According to AM05, ZrPdSi (No. 157) has a density of states within about 0.4 eV of the Fermi energy of 0.503 states/eV per atom.

According to HISS, Mg<sub>2</sub>Sn<sub>2</sub>GeO<sub>8</sub>(100) (No. 12) (10.0 Å film) has a calculated electronic band gap of 5.40 eV.

At the HSE06 level, La at the Ba position (La<sub>Ba</sub>) in Ba<sub>2</sub>SrAu (No. 123) (1 in 16) shows an energy of substitution of 0.15 eV.

According to PBEsol+SOC, MnFe<sub>2</sub>Ge(110) (No. 216) (4.0 Å film) has a surface energy σ of 2.02 J m⁻².

According to GGA-PBEsol, a neutral vacant La site (Va<sub>La</sub>) (15-fold site) in La<sub>3</sub>Pd (No. 63) (24-atom cell, Pd-rich) has an E<sub>f</sub> of 1.67 eV.

At the TASK level, a tungsten-on-ruthenium substitution in Ba₂LaRuO₆ (R-3) (1 out of 4) (remark: not the ground state) shows a net spin magnetic moment per cell of 8.001 Bohr magnetons and a largest local spin magnetic moment μ<sub>spin</sub> of 1.987 Bohr magnetons.

According to PBEsol+D3, BaGa<sub>2</sub>O<sub>4</sub> (No. 227) has a hole effective mass (harmonic mean over directions) of 1.803 m_e.

According to HSE06+D3(BJ), a neutral S-on-Se antisite (S<sub>Se</sub>) (site 3 of 4) in TaPt<sub>2</sub>S<sub>2</sub>Se<sub>4</sub> (No. 8) (27-atom cell, from the pure elements) (remark: doubtful: it includes the strain energy of another functional's geometry) has an E<sub>f</sub> of -0.09 eV.

At the rVV10 level, Bi at the Pt position (Bi<sub>Pt</sub>) in PtTeCl<sub>2</sub> (No. 11) (1 in 8) shows an energy of substitution of 0.14 eV.

According to LDA, Mo<sub>3</sub>Si<sub>5</sub>C<sub>8</sub> (No. 160) has a density of states within about 0.4 eV of the Fermi energy of 0.368 states/eV per atom.

According to r²SCAN+D3(BJ)-ATM, KScTi<sub>2</sub>O<sub>6</sub>(001) (No. 15) (8.8 Å film) has a surface energy σ of 0.91 J m⁻².

According to GGA-PBEsol, Mo at the Fe position (Mo<sub>Fe</sub>) in ScFeAl<sub>5</sub> (No. 123) (1 in 4) has a density of states within about 0.4 eV of the Fermi energy of 0.480 states/eV per atom.

At the r²SCAN level, Sn at the Ge position (Sn<sub>Ge</sub>) in Hf<sub>3</sub>Ti<sub>2</sub>Ge<sub>3</sub> (No. 193) (1 in 12) shows an a-axis lattice constant of 7.841 angstrom, a c of 5.353 angstrom, a doped-site bond distance d<sub>avg</sub>, averaged over the 11 nearest neighbours of 2.897 angstrom and a relative change in mean atomic volume of 1.381 %.

According to GGA-PBEsol, CaAgCuSi<sub>2</sub> (No. 119) has a lowest optical phonon frequency at Γ (imaginary shown as negative) of 106.0 cm-1.

According to HSE06+D3(BJ), a neutral W-on-Ta antisite (W<sub>Ta</sub>) (site 2 of 2) in Ta<sub>2</sub>NbWS<sub>8</sub> (No. 25) (24-atom cell, from the pure elements) (remark: doubtful: it includes the strain energy of another functional's geometry) has an E<sub>f</sub> of 1.00 eV.

According to rVV10, HfTiVSe<sub>6</sub> (No. 8) has a mean atomic volume of 23.1 Å³/atom.

According to r²SCAN+SOC, Hf at the Y position (Hf<sub>Y</sub>) (14-fold site) in Y<sub>4</sub>RuPt<sub>3</sub> (No. 123) (1 in 16) has a density of states within about 0.4 eV of the Fermi energy of 0.436 states/eV per atom.

According to SevenNet-l3i5 (machine-learned potential), Ta<sub>2</sub>RuSi<sub>2</sub> (No. 12) (remark: without LO-TO splitting) has a highest-frequency Γ mode without LO–TO splitting of 489 cm-1.

At the SevenNet-l3i5 (machine-learned potential) level, WRhNi6 (I4/mmm) shows a formation enthalpy of -0.03 eV atom⁻¹.

At the HSE06 level, a neutral Ag vacancy (next to 6 Ag and 6 Pd) in Pd7Ag5 (Pmm2) (36-atom cell) shows a density of states within about 0.4 eV of the Fermi energy of 0.536 states/eV per atom.

According to GGA-PBEsol, CoNi<sub>4</sub> (No. 87) has a polycrystalline transverse sound velocity of 3.522 km s⁻¹ and a θ<sub>D</sub>^el of 535.8 K.

According to PET-MAD-S 1.6 (machine-learned potential), Pb<sub>6</sub>S<sub>5</sub> (No. 12) has a lowest optical phonon frequency at Γ (imaginary shown as negative) of -60.75 cm-1.

According to GGA-PBEsol, Te at the Ge position (Te<sub>Ge</sub>) in α-GeSe (No. 62) (1 in 16) (remark: doubtful: it includes the strain energy of another functional's geometry) has an energy of substitution of 1.52 eV.

According to HSE06, a neutral vacant N site (Va<sub>N</sub>) (site 4 of 4) in Ga<sub>3</sub>Al<sub>3</sub>N<sub>4</sub>As<sub>2</sub> (No. 156) (36-atom cell) has a density of states within about 0.4 eV of the Fermi energy of 0.148 states/eV per atom.